DFT results

BiY₅Te₄ (I4/mmm, no. 139) by r2SCAN+rVV10 → Fermi-level density of states 0.54 per eV per atom
Ir₄TaMg₃ (P4/mmm, no. 123) by r²SCAN → Fermi-level density of states 0.22 per eV per atom
Co₁₀YLa (Pmmm, no. 47) by r²SCAN → Fermi-level density of states 0.67 per eV per atom
AlRu₆Zr₅ (Immm, no. 71) by r²SCAN → Fermi-level density of states 0.21 per eV per atom